DFT results

crystal	symmetry	functional	volume per atom [A^3/atom]
orthorhombic ordered Zr0.75Ti0.25O2	#21	PBEsol	13.5